Relaxed structures from a DFT study of interstitial N at the C core of the basal 90° Shockley partial in SiC (P63mc)

They can include metastable forms and reference structures, such as a clean host or a free molecule. Learned potentials proposed many of the starting structures, and made any amorphous part.

The defect in the dipole's cell (C448NSi448, charge -1), relaxed in r2SCAN:
897
Lattice="19.5527 -20.1928 -1.5565 17.7566 20.1928 1.5522 0 0 12.3107" pbc="T T T"
Si 8.958 -2.343 -0.16
C 17.579 -17.965 -0.021
Si 19.371 -17.341 -0.019
C 19.454 -15.447 -0.019
Si 15.938 -14.796 -0.016
Si 21.243 -14.822 -0.023
C 15.969 -12.906 -0.014
C 21.282 -12.918 -0.021
Si 14.205 -12.277 -0.012
Si 19.511 -12.287 -0.017
Si 24.853 -12.307 -0.027
C 14.204 -10.405 -0.01
C 19.52 -10.394 -0.014
C 24.865 -10.394 -0.019
Si 12.428 -9.793 -0.01
Si 17.741 -9.765 -0.011
Si 23.084 -9.753 -0.016
Si 28.433 -9.759 -0.019
C 12.413 -7.923 -0.013
C 17.721 -7.873 -0.008
C 23.076 -7.842 -0.011
C 28.443 -7.829 -0.011
Si 8.884 -7.352 -0.026
Si 14.17 -7.284 -0.007
Si 19.488 -7.24 -0.008
Si 24.858 -7.196 -0.01
Si 30.236 -7.205 -0.018
C 8.89 -5.508 -0.05
C 14.131 -5.41 -0.002
C 19.436 -5.35 -0.005
C 24.829 -5.284 -0.004
C 30.262 -5.287 -0.022
Si 10.641 -4.877 -0.008
Si 5.427 -4.787 0
Si 15.871 -4.748 -0.002
Si 21.2 -4.705 -0.008
Si 32.084 -4.689 -0.013
Si 26.619 -4.617 0.03
C 10.644 -3.051 -0.003
C 5.53 -2.882 0.026
C 15.772 -2.858 0.005
C 21.085 -2.81 -0.009
C 32.166 -2.783 -0.018
Si 13.98 -2.253 0.011
Si 3.819 -2.221 0.016
Si 19.263 -2.197 -0.002
Si 24.64 -2.115 0.013
Si 30.377 -2.108 -0.03
C 13.766 -0.368 0.032
C 4.075 -0.326 0.031
C 19.053 -0.313 0.001
C 36.018 -0.303 -0.011
C 26.564 -2.683 0.091
Si 11.941 0.217 0.092
Si 27.168 0.536 0.371
N 7.271 -0.226 0.767
Si 9.121 0.155 1.129
C 8.125 -3.051 1.415
Si 25.076 0.534 1.405
C 8.93 2.099 1.413
C 20.231 -17.978 1.521
C 22.118 -15.463 1.516
C 16.804 -15.433 1.521
Si 18.583 -14.807 1.518
Si 23.921 -14.848 1.507
C 13.325 -12.886 1.528
C 18.621 -12.911 1.521
C 23.952 -12.934 1.512
Si 16.855 -12.281 1.523
Si 22.178 -12.292 1.517
C 11.549 -10.416 1.53
C 16.859 -10.399 1.526
C 22.19 -10.391 1.522
C 27.539 -10.405 1.519
Si 9.772 -9.811 1.53
Si 15.083 -9.777 1.529
Si 20.408 -9.76 1.525
Si 25.761 -9.751 1.52
C 9.765 -7.949 1.52
C 15.063 -7.896 1.531
C 20.391 -7.86 1.53
C 25.762 -7.828 1.527
Si 11.53 -7.329 1.531
Si 16.822 -7.256 1.532
Si 22.166 -7.223 1.528
Si 27.55 -7.186 1.532
C 6.266 -5.457 1.534
C 11.512 -5.475 1.534
C 16.772 -5.372 1.536
C 22.118 -5.329 1.532
C 27.558 -5.266 1.546
Si 8.049 -4.881 1.483
Si 13.239 -4.787 1.535
Si 18.524 -4.725 1.534
Si 23.891 -4.674 1.533
Si 29.386 -4.655 1.531
C 2.904 -2.864 1.544
C 13.165 -2.902 1.546
C 18.41 -2.833 1.537
C 23.775 -2.78 1.536
C 29.456 -2.759 1.532
Si 11.384 -2.301 1.534
Si 16.604 -2.217 1.545
Si 21.936 -2.174 1.534
Si 33.121 -2.174 1.524
C 1.366 -0.314 1.539
C 21.69 -0.293 1.532
C 33.363 -0.281 1.496
Si 3.188 0.306 1.549
Si 19.889 0.328 1.543
Si 35.166 0.336 1.518
Si 29.926 0.393 1.522
C 3.353 2.197 1.534
C 19.721 2.22 1.544
Si 10.718 2.727 1.515
Si 5.178 2.793 1.512
Si 16.141 2.816 1.548
Si 21.464 2.864 1.542
Si 31.857 2.893 1.54
C 5.247 4.701 1.521
C 10.678 4.651 1.528
C 16.061 4.71 1.544
C 21.393 4.748 1.547
C 31.919 4.778 1.54
Si 7.056 5.307 1.502
Si 12.457 5.306 1.538
Si 17.831 5.352 1.544
Si 28.424 5.455 1.548
C 7.076 7.233 1.522
C 12.44 7.224 1.54
C 17.795 7.249 1.545
C 28.424 7.318 1.545
Si 10.652 7.852 1.536
Si 16.009 7.867 1.544
Si 21.339 7.887 1.548
C 10.657 9.774 1.54
C 16.006 9.764 1.545
C 21.329 9.764 1.546
C 26.643 9.772 1.544
Si 14.229 10.401 1.543
Si 19.559 10.398 1.546
Si 24.867 10.383 1.546
C 24.867 12.249 1.543
C 14.253 12.309 1.546
C 19.577 12.291 1.547
Si 16.043 12.93 1.547
Si 21.355 12.907 1.548
C 16.101 14.825 1.549
Si 16.265 17.995 1.55
Si 6.431 -2.399 1.626
Si 27.662 -2.093 1.607
C 11.089 -0.437 1.58
C 16.384 -0.332 1.562
Si 14.549 0.277 1.586
C 14.372 2.174 1.552
C 30.082 2.286 1.557
C 24.908 2.385 1.553
Si 26.66 2.989 1.603
C 26.663 4.844 1.575
Si 23.143 5.402 1.553
C 23.116 7.28 1.551
Si 26.649 7.913 1.552
C 21.403 14.792 1.55
Si 17.899 15.452 1.551
C 18.014 17.349 1.555
C 28.156 -0.24 1.737
C 6.978 -0.658 2.108
C 8.432 -0.613 2.733
Si 24.854 -12.307 3.049
C 8.89 -5.496 3.045
Si 8.877 -2.402 2.977
Si 24.681 -2.119 3.045
C 24.408 -0.237 3.002
C 30.82 -0.25 3.012
Si 32.565 0.36 3.047
C 6.069 2.138 3.045
Si 7.943 2.708 2.967
C 7.951 4.642 3.025
C 17.573 -17.964 3.057
Si 19.365 -17.34 3.056
C 19.449 -15.446 3.057
Si 15.948 -14.783 3.062
Si 21.239 -14.819 3.052
C 15.976 -12.899 3.064
C 21.28 -12.916 3.055
Si 14.207 -12.279 3.068
Si 19.509 -12.286 3.06
C 14.206 -10.408 3.069
C 19.519 -10.394 3.064
C 24.866 -10.393 3.058
Si 12.431 -9.798 3.069
Si 17.74 -9.766 3.067
Si 23.084 -9.753 3.061
Si 28.433 -9.758 3.061
C 12.418 -7.933 3.067
C 17.719 -7.874 3.07
C 23.076 -7.842 3.066
C 28.443 -7.828 3.072
Si 8.887 -7.348 3.059
Si 14.172 -7.285 3.069
Si 19.487 -7.24 3.069
Si 24.859 -7.197 3.066
Si 30.236 -7.205 3.074
C 14.133 -5.411 3.071
C 19.434 -5.352 3.072
C 24.832 -5.287 3.068
C 30.264 -5.288 3.083
Si 10.636 -4.852 3.066
Si 5.412 -4.84 3.091
Si 15.871 -4.746 3.075
Si 21.197 -4.707 3.071
Si 32.09 -4.697 3.073
Si 26.622 -4.619 3.075
C 5.493 -2.985 3.125
C 10.622 -2.981 3.084
C 15.768 -2.855 3.082
C 21.078 -2.815 3.072
C 32.185 -2.802 3.076
C 26.572 -2.687 3.078
Si 3.807 -2.254 3.088
Si 13.97 -2.25 3.089
Si 19.259 -2.199 3.076
Si 30.415 -2.112 3.068
C 4.011 -0.353 3.095
C 13.68 -0.372 3.142
C 19.042 -0.315 3.075
C 36.007 -0.301 3.066
Si 0.515 0.322 3.079
Si 17.238 0.309 3.087
Si 22.55 0.36 3.051
C 11.645 2.11 3.086
C 17.065 2.203 3.084
C 22.351 2.246 3.083
C 32.709 2.254 3.072
C 27.525 2.375 3.149
Si 2.489 2.832 3.076
Si 13.434 2.77 3.09
Si 18.818 2.841 3.081
Si 24.067 2.928 3.103
Si 34.484 2.871 3.069
Si 29.275 2.997 3.092
C 13.369 4.675 3.08
C 18.737 4.729 3.082
C 24.028 4.799 3.103
C 29.298 4.848 3.082
Si 9.755 5.274 3.061
Si 15.148 5.329 3.083
Si 20.496 5.372 3.084
Si 25.78 5.442 3.109
Si 31.068 5.434 3.08
C 9.756 7.209 3.073
C 15.118 7.236 3.083
C 20.46 7.261 3.085
C 25.768 7.307 3.094
Si 7.977 7.864 3.065
Si 13.329 7.857 3.08
Si 18.68 7.877 3.083
Si 23.992 7.902 3.089
Si 29.309 7.916 3.084
C 13.331 9.767 3.082
C 18.672 9.764 3.083
C 23.983 9.767 3.085
Si 11.553 10.419 3.079
Si 16.899 10.399 3.083
Si 22.212 10.39 3.085
C 11.57 12.345 3.083
C 16.921 12.298 3.085
C 22.219 12.269 3.086
Si 18.704 12.92 3.086
Si 23.995 12.87 3.083
Si 13.368 12.951 3.083
C 18.76 14.81 3.088
C 13.415 14.852 3.084
Si 20.55 15.432 3.09
Si 15.227 15.468 3.086
C 15.332 17.366 3.085
Si 18.927 17.983 3.093
Si 11.765 0.2 3.163
Si 5.812 0.251 3.208
Si 27.875 0.563 3.443
Si 8.388 0.193 4.4
C 8.072 -3.033 4.542
Si 29.97 0.538 4.47
C 8.796 2.079 4.517
C 20.225 -17.976 4.592
Si 22.033 -17.354 4.59
C 22.114 -15.457 4.588
C 16.802 -15.435 4.6
Si 18.582 -14.809 4.598
Si 23.915 -14.838 4.578
C 13.322 -12.893 4.607
C 18.621 -12.912 4.599
C 23.949 -12.928 4.586
Si 16.855 -12.281 4.603
Si 22.176 -12.289 4.593
C 11.551 -10.417 4.608
C 16.859 -10.398 4.606
C 22.189 -10.389 4.6
C 27.538 -10.405 4.596
Si 9.774 -9.815 4.606
Si 15.083 -9.776 4.607
Si 20.407 -9.758 4.603
Si 25.761 -9.749 4.598
C 9.769 -7.956 4.598
C 15.062 -7.894 4.609
C 20.392 -7.858 4.607
C 25.761 -7.825 4.605
Si 11.532 -7.332 4.602
Si 16.822 -7.256 4.609
Si 22.169 -7.22 4.606
Si 27.545 -7.176 4.611
C 6.264 -5.482 4.618
C 11.517 -5.476 4.601
C 16.771 -5.372 4.613
C 22.125 -5.323 4.608
C 27.535 -5.241 4.624
Si 8.029 -4.884 4.583
Si 13.252 -4.803 4.614
Si 18.524 -4.726 4.612
Si 23.903 -4.667 4.606
Si 29.34 -4.604 4.608
C 2.893 -2.866 4.623
C 13.194 -2.924 4.628
C 18.41 -2.834 4.615
C 23.809 -2.765 4.599
C 29.338 -2.63 4.604
Si 11.425 -2.377 4.646
Si 6.393 -2.308 4.638
Si 16.607 -2.218 4.62
Si 21.947 -2.172 4.604
Si 33.131 -2.175 4.605
C 1.366 -0.316 4.627
C 16.399 -0.333 4.625
C 21.691 -0.293 4.581
C 33.362 -0.282 4.601
Si 3.193 0.296 4.648
Si 14.581 0.281 4.638
Si 19.887 0.327 4.603
Si 35.161 0.337 4.608
Si 25.116 0.386 4.601
C 3.366 2.191 4.617
C 14.39 2.177 4.623
C 19.716 2.219 4.618
C 24.955 2.284 4.634
C 30.139 2.388 4.62
Si 10.678 2.678 4.601
Si 5.202 2.788 4.607
Si 16.152 2.82 4.622
Si 21.457 2.864 4.619
Si 31.89 2.935 4.614
C 10.651 4.619 4.61
C 5.252 4.695 4.602
C 16.067 4.712 4.621
C 21.39 4.749 4.623
C 31.939 4.806 4.616
Si 7.063 5.296 4.58
Si 12.447 5.291 4.616
Si 17.834 5.354 4.621
Si 23.137 5.415 4.63
Si 28.424 5.444 4.632
C 7.078 7.228 4.599
C 12.433 7.215 4.618
C 17.797 7.25 4.622
C 23.112 7.288 4.628
C 28.425 7.311 4.625
Si 10.65 7.854 4.612
Si 16.011 7.868 4.62
Si 21.337 7.889 4.625
Si 26.65 7.911 4.63
C 10.657 9.775 4.616
C 16.007 9.764 4.621
C 21.326 9.765 4.624
C 26.644 9.768 4.622
Si 14.229 10.403 4.62
Si 19.556 10.394 4.624
Si 24.869 10.381 4.623
C 24.869 12.248 4.621
C 14.253 12.312 4.622
C 19.57 12.283 4.625
Si 16.043 12.93 4.623
Si 21.346 12.893 4.626
C 16.099 14.825 4.625
C 21.388 14.768 4.629
Si 17.898 15.452 4.627
C 18.01 17.351 4.629
Si 16.26 17.995 4.625
Si 27.38 -2.064 4.673
C 6.608 -0.406 4.745
Si 26.666 2.971 4.676
C 26.66 4.83 4.651
C 26.892 -0.233 4.799
C 11.021 -0.549 4.858
C 9.505 -0.564 5.606
Si 8.983 -2.395 6.013
C 17.576 -17.965 6.133
Si 19.366 -17.341 6.133
C 19.451 -15.447 6.134
Si 15.938 -14.796 6.14
Si 21.239 -14.818 6.13
C 15.969 -12.907 6.141
C 21.28 -12.915 6.133
Si 14.205 -12.278 6.144
Si 19.51 -12.285 6.137
Si 24.85 -12.3 6.125
C 14.205 -10.406 6.146
C 19.519 -10.393 6.141
C 24.864 -10.39 6.135
Si 12.429 -9.796 6.148
Si 17.741 -9.765 6.144
Si 23.082 -9.751 6.139
Si 28.433 -9.758 6.136
C 12.415 -7.926 6.148
C 17.72 -7.873 6.147
C 23.075 -7.84 6.144
C 28.443 -7.828 6.144
Si 8.887 -7.362 6.135
Si 19.488 -7.239 6.146
Si 24.858 -7.195 6.145
Si 30.236 -7.205 6.137
C 8.897 -5.519 6.116
C 19.436 -5.35 6.149
C 30.262 -5.287 6.133
Si 5.413 -4.819 6.147
Si 21.2 -4.705 6.147
Si 32.084 -4.689 6.143
C 21.085 -2.81 6.145
C 32.166 -2.784 6.136
Si 30.377 -2.108 6.125
C 24.231 -0.261 6.104
C 36.01 -0.303 6.139
C 30.643 -0.217 6.077
Si 22.486 0.35 6.131
Si 32.498 0.37 6.12
C 11.687 2.118 6.145
Si 7.953 2.727 6.09
C 7.954 4.653 6.122
Si 9.757 5.283 6.142
C 9.757 7.214 6.15
Si 7.976 7.867 6.141
Si 14.171 -7.285 6.151
C 14.134 -5.411 6.157
C 24.829 -5.283 6.151
Si 10.65 -4.896 6.152
Si 15.875 -4.749 6.155
Si 26.619 -4.617 6.185
C 10.663 -3.068 6.168
C 5.49 -2.937 6.154
C 15.779 -2.859 6.163
C 26.564 -2.683 6.246
Si 13.993 -2.256 6.169
Si 3.795 -2.239 6.167
Si 19.263 -2.198 6.152
Si 24.64 -2.115 6.168
C 13.789 -0.369 6.189
C 4.048 -0.344 6.215
C 19.053 -0.313 6.154
Si 11.993 0.221 6.234
Si 0.498 0.324 6.151
Si 17.235 0.309 6.167
C 6.092 2.151 6.165
C 17.063 2.202 6.164
C 22.342 2.245 6.154
C 32.697 2.255 6.151
C 27.512 2.352 6.228
Si 13.46 2.79 6.155
Si 18.819 2.839 6.161
Si 24.062 2.932 6.156
Si 29.266 2.944 6.175
Si 34.48 2.867 6.15
C 13.379 4.687 6.156
C 18.737 4.728 6.161
C 24.025 4.801 6.161
C 29.292 4.816 6.169
Si 15.155 5.336 6.158
Si 20.496 5.371 6.163
Si 25.78 5.44 6.183
Si 31.062 5.422 6.158
C 15.122 7.239 6.159
C 20.461 7.26 6.164
C 25.768 7.305 6.171
Si 13.332 7.858 6.155
Si 18.68 7.876 6.162
Si 23.992 7.9 6.167
Si 29.31 7.916 6.162
C 13.333 9.765 6.157
C 18.671 9.763 6.163
C 23.983 9.765 6.164
Si 11.555 10.415 6.157
Si 16.898 10.398 6.161
Si 22.211 10.386 6.164
C 11.575 12.333 6.161
C 16.919 12.297 6.163
C 22.218 12.263 6.164
Si 13.371 12.948 6.163
Si 18.701 12.918 6.164
Si 23.995 12.855 6.165
C 13.42 14.848 6.166
C 18.755 14.808 6.166
Si 20.544 15.429 6.168
Si 15.228 15.466 6.165
C 15.337 17.364 6.165
Si 18.919 17.981 6.171
Si 5.932 0.247 6.282
Si 27.168 0.536 6.527
Si 9.434 0.201 7.378
C 8.072 -3.04 7.545
Si 8.032 -4.883 7.632
Si 25.076 0.534 7.56
C 8.969 2.101 7.569
C 20.224 -17.977 7.674
Si 22.03 -17.354 7.668
C 22.113 -15.456 7.668
C 16.805 -15.433 7.677
Si 18.583 -14.807 7.674
Si 23.912 -14.83 7.655
C 13.325 -12.886 7.683
C 18.622 -12.911 7.676
C 23.948 -12.922 7.664
Si 16.856 -12.282 7.679
Si 22.175 -12.287 7.672
C 11.549 -10.416 7.688
C 16.86 -10.399 7.682
C 22.188 -10.388 7.678
C 27.539 -10.402 7.674
Si 9.773 -9.812 7.688
Si 15.084 -9.778 7.685
Si 20.406 -9.758 7.681
Si 25.76 -9.75 7.676
C 9.767 -7.95 7.681
C 15.064 -7.897 7.687
C 20.39 -7.859 7.685
C 25.762 -7.827 7.682
Si 11.531 -7.329 7.693
Si 16.824 -7.257 7.688
Si 22.166 -7.223 7.684
Si 27.55 -7.186 7.688
C 6.258 -5.463 7.685
C 11.514 -5.471 7.7
C 16.774 -5.373 7.692
C 22.118 -5.328 7.687
C 27.558 -5.266 7.701
Si 13.244 -4.79 7.695
Si 18.526 -4.725 7.69
Si 23.891 -4.674 7.688
Si 29.386 -4.655 7.687
C 2.886 -2.872 7.695
C 13.175 -2.901 7.708
C 18.415 -2.833 7.693
C 23.775 -2.78 7.691
C 29.456 -2.758 7.687
Si 6.377 -2.357 7.686
Si 11.403 -2.312 7.699
Si 16.611 -2.217 7.702
Si 21.936 -2.174 7.689
Si 33.12 -2.174 7.68
C 1.331 -0.314 7.69
C 16.395 -0.332 7.717
C 21.69 -0.293 7.687
C 33.361 -0.281 7.651
Si 3.132 0.309 7.696
Si 14.572 0.282 7.744
Si 19.888 0.328 7.698
Si 35.162 0.336 7.672
Si 29.927 0.393 7.678
C 3.341 2.204 7.683
C 14.38 2.177 7.708
C 19.72 2.22 7.699
C 30.082 2.286 7.712
C 24.908 2.385 7.708
Si 5.171 2.82 7.667
Si 10.752 2.757 7.673
Si 16.148 2.819 7.704
Si 21.464 2.864 7.697
Si 31.857 2.892 7.696
C 5.239 4.718 7.67
C 10.686 4.663 7.685
C 16.064 4.712 7.699
C 21.392 4.748 7.703
C 26.663 4.843 7.731
C 31.92 4.777 7.696
Si 7.052 5.318 7.654
Si 12.466 5.314 7.695
Si 17.833 5.354 7.7
Si 23.143 5.402 7.709
Si 28.424 5.455 7.704
C 7.074 7.24 7.676
C 12.442 7.228 7.695
C 17.796 7.25 7.701
C 23.116 7.28 7.707
C 28.425 7.317 7.7
Si 10.653 7.855 7.691
Si 16.01 7.868 7.699
Si 21.339 7.885 7.703
Si 26.65 7.911 7.708
C 10.657 9.775 7.695
C 16.006 9.764 7.7
C 21.328 9.762 7.703
C 26.644 9.769 7.701
Si 14.229 10.401 7.699
Si 19.557 10.395 7.702
Si 24.868 10.377 7.703
C 24.869 12.24 7.703
C 14.252 12.309 7.701
C 19.572 12.285 7.702
Si 16.042 12.929 7.702
Si 21.349 12.897 7.702
C 16.098 14.824 7.704
C 21.391 14.776 7.704
Si 17.895 15.45 7.705
C 18.005 17.346 7.707
Si 16.259 17.995 7.703
Si 27.662 -2.093 7.762
C 6.758 -0.519 7.85
C 11.181 -0.422 7.77
Si 26.66 2.989 7.758
C 28.156 -0.24 7.892
C 8.276 -0.527 8.595
Si 8.808 -2.352 9.081
Si 7.934 2.728 9.113
C 17.573 -17.964 9.215
Si 19.365 -17.34 9.214
C 19.45 -15.446 9.213
Si 15.949 -14.783 9.218
Si 21.24 -14.818 9.209
C 15.976 -12.899 9.22
C 21.281 -12.916 9.212
Si 14.207 -12.279 9.223
Si 19.51 -12.286 9.216
Si 24.853 -12.305 9.205
C 14.207 -10.408 9.225
C 19.519 -10.394 9.22
C 24.865 -10.392 9.214
Si 12.431 -9.798 9.226
Si 17.74 -9.766 9.222
Si 23.083 -9.752 9.217
Si 28.433 -9.758 9.217
C 12.42 -7.932 9.225
C 17.72 -7.875 9.226
C 23.076 -7.841 9.222
C 28.442 -7.828 9.227
Si 8.884 -7.339 9.215
Si 14.173 -7.285 9.225
Si 19.488 -7.24 9.225
Si 24.858 -7.197 9.222
Si 30.236 -7.205 9.23
C 8.879 -5.481 9.196
C 14.136 -5.411 9.228
C 19.435 -5.352 9.229
C 24.832 -5.287 9.224
C 30.264 -5.288 9.238
Si 5.413 -4.811 9.231
Si 10.618 -4.831 9.218
Si 15.874 -4.747 9.232
Si 21.198 -4.707 9.226
Si 32.091 -4.697 9.229
Si 26.622 -4.619 9.23
C 5.494 -2.936 9.236
C 10.575 -2.94 9.223
C 15.775 -2.855 9.239
C 21.08 -2.815 9.228
C 32.185 -2.802 9.232
C 26.572 -2.687 9.233
Si 3.788 -2.242 9.228
Si 19.261 -2.199 9.233
Si 24.681 -2.119 9.2
Si 30.415 -2.112 9.224
C 3.952 -0.34 9.224
C 19.044 -0.315 9.231
C 35.999 -0.301 9.224
C 24.408 -0.237 9.157
C 30.821 -0.25 9.168
Si 0.5 0.323 9.236
Si 5.742 0.264 9.18
Si 17.242 0.31 9.246
Si 22.55 0.36 9.206
Si 32.565 0.36 9.204
C 11.661 2.12 9.245
C 6.05 2.16 9.176
C 17.066 2.204 9.241
C 22.351 2.246 9.238
C 32.709 2.254 9.228
Si 13.447 2.78 9.249
Si 18.819 2.842 9.237
Si 34.485 2.87 9.225
Si 29.275 2.996 9.247
C 7.948 4.654 9.172
C 13.374 4.682 9.236
C 18.737 4.729 9.238
C 29.298 4.848 9.238
Si 9.755 5.281 9.217
Si 15.152 5.333 9.239
Si 20.496 5.372 9.241
Si 31.069 5.434 9.235
C 9.756 7.213 9.227
C 15.12 7.239 9.238
C 20.461 7.261 9.242
Si 7.976 7.869 9.219
Si 13.33 7.859 9.237
Si 18.68 7.877 9.24
Si 23.992 7.901 9.246
Si 29.309 7.915 9.24
C 13.331 9.768 9.238
C 18.671 9.764 9.24
C 23.982 9.766 9.243
Si 11.553 10.42 9.235
Si 16.898 10.398 9.239
Si 22.211 10.389 9.241
C 11.569 12.345 9.239
C 16.92 12.297 9.241
C 22.217 12.268 9.241
Si 18.701 12.918 9.241
Si 23.992 12.866 9.239
Si 13.368 12.951 9.239
C 18.755 14.807 9.243
C 13.414 14.852 9.24
Si 20.542 15.428 9.243
Si 15.226 15.467 9.242
C 15.331 17.366 9.242
Si 18.912 17.981 9.245
Si 13.982 -2.249 9.251
C 13.714 -0.367 9.3
C 27.525 2.375 9.304
Si 24.067 2.928 9.258
C 24.027 4.799 9.259
Si 25.78 5.442 9.265
C 25.768 7.307 9.25
Si 11.839 0.215 9.359
Si 27.875 0.563 9.599
Si 8.329 0.209 10.402
C 6.547 -0.377 10.643
Si 29.97 0.538 10.626
C 8.777 2.088 10.645
Si 22.037 -17.357 10.748
C 22.117 -15.46 10.746
Si 23.919 -14.842 10.738
C 23.951 -12.93 10.744
C 9.767 -7.95 10.75
C 11.508 -5.461 10.749
Si 8.021 -4.853 10.731
C 8.049 -2.992 10.673
C 21.691 -0.293 10.737
Si 5.178 2.826 10.73
C 5.244 4.72 10.74
Si 7.059 5.306 10.732
C 20.23 -17.976 10.751
C 16.803 -15.435 10.756
Si 18.583 -14.809 10.754
C 13.321 -12.893 10.762
C 18.622 -12.912 10.756
Si 16.856 -12.281 10.759
Si 22.177 -12.291 10.75
C 11.549 -10.416 10.763
C 16.859 -10.399 10.762
C 22.19 -10.39 10.755
C 27.538 -10.406 10.752
Si 9.773 -9.811 10.761
Si 15.084 -9.776 10.763
Si 20.408 -9.759 10.758
Si 25.76 -9.75 10.754
C 15.063 -7.894 10.765
C 20.393 -7.858 10.762
C 25.761 -7.826 10.761
Si 11.528 -7.322 10.754
Si 16.823 -7.256 10.765
Si 22.169 -7.221 10.761
Si 27.545 -7.177 10.766
C 6.258 -5.453 10.768
C 16.773 -5.372 10.769
C 22.125 -5.323 10.764
C 27.535 -5.242 10.78
Si 13.247 -4.798 10.767
Si 18.525 -4.726 10.768
Si 23.903 -4.667 10.762
Si 29.34 -4.604 10.763
C 2.907 -2.857 10.782
C 13.184 -2.923 10.774
C 18.411 -2.834 10.772
C 23.809 -2.765 10.755
C 29.338 -2.63 10.759
Si 11.413 -2.362 10.792
Si 6.377 -2.261 10.763
Si 16.609 -2.217 10.779
Si 21.948 -2.172 10.76
Si 33.132 -2.175 10.763
Si 27.38 -2.064 10.829
C 1.36 -0.313 10.782
C 16.404 -0.332 10.786
C 33.363 -0.282 10.759
Si 3.178 0.308 10.79
Si 14.587 0.283 10.808
Si 19.887 0.327 10.76
Si 35.162 0.337 10.768
Si 25.116 0.386 10.756
C 3.354 2.202 10.761
C 14.391 2.179 10.784
C 19.716 2.219 10.775
C 24.955 2.284 10.789
C 30.14 2.388 10.776
Si 10.67 2.677 10.755
Si 16.152 2.821 10.78
Si 21.457 2.864 10.775
Si 31.891 2.935 10.77
Si 26.666 2.971 10.832
C 10.648 4.62 10.762
C 16.068 4.713 10.777
C 21.39 4.749 10.779
C 26.66 4.83 10.806
C 31.939 4.806 10.772
Si 12.445 5.292 10.772
Si 17.835 5.355 10.778
Si 23.137 5.415 10.785
Si 28.424 5.445 10.787
C 7.077 7.233 10.753
C 12.433 7.216 10.772
C 17.797 7.251 10.779
C 23.112 7.288 10.784
C 28.424 7.311 10.781
Si 10.65 7.854 10.768
Si 16.011 7.869 10.777
Si 21.337 7.89 10.781
Si 26.649 7.912 10.786
C 10.657 9.775 10.772
C 16.007 9.765 10.778
C 21.327 9.766 10.78
C 26.642 9.77 10.779
Si 14.229 10.404 10.776
Si 19.557 10.397 10.779
Si 24.868 10.385 10.78
C 14.253 12.312 10.778
C 19.572 12.287 10.78
C 24.867 12.254 10.779
Si 16.043 12.931 10.779
Si 21.349 12.901 10.78
C 16.099 14.826 10.781
C 21.391 14.78 10.782
Si 17.898 15.453 10.783
C 18.009 17.351 10.787
Si 16.258 17.995 10.783
C 11.037 -0.532 10.967
C 26.892 -0.233 10.954
C 9.519 -0.551 11.584
C 30.643 -0.217 12.233
Si 5.929 0.327 12.168
Si 7.931 2.729 12.234
C 24.231 -0.261 12.26
Si 0.51 0.324 12.314
Si 17.234 0.309 12.327
Si 22.486 0.35 12.287
Si 32.498 0.37 12.277
C 11.671 2.117 12.3
C 6.053 2.203 12.265
C 17.063 2.202 12.321
C 22.342 2.245 12.309
C 32.698 2.255 12.307
Si 13.445 2.785 12.312
Si 18.818 2.839 12.317
Si 24.062 2.933 12.312
Si 29.266 2.945 12.33
Si 34.481 2.867 12.308
C 7.95 4.656 12.269
C 13.374 4.684 12.311
C 18.737 4.728 12.317
C 24.025 4.801 12.317
C 29.291 4.817 12.324
Si 9.754 5.28 12.298
Si 15.151 5.334 12.313
Si 20.496 5.371 12.319
Si 25.779 5.44 12.338
Si 31.062 5.423 12.313
C 9.757 7.213 12.305
C 15.12 7.238 12.314
C 20.461 7.261 12.319
C 25.767 7.306 12.326
Si 7.977 7.865 12.298
Si 13.33 7.856 12.312
Si 18.68 7.877 12.318
Si 23.991 7.902 12.323
Si 29.309 7.917 12.317
C 13.333 9.765 12.313
C 18.672 9.765 12.319
C 23.982 9.768 12.319
Si 11.555 10.414 12.313
Si 16.898 10.399 12.317
Si 22.211 10.392 12.319
C 11.576 12.333 12.317
C 16.921 12.299 12.318
C 22.219 12.272 12.319
Si 13.371 12.948 12.319
Si 18.704 12.922 12.319
Si 23.993 12.874 12.319
C 13.42 14.848 12.322
C 18.761 14.812 12.322
Si 20.55 15.438 12.324
Si 15.229 15.467 12.321
C 15.339 17.365 12.323
Si 18.926 17.983 12.329
C 27.512 2.352 12.383
